crystal  symmetry  method  calculated smallest valence-to-conduction band gap at the same k-point [eV]
PbCd4Se5  Imm2  DFT-HSE06  2.160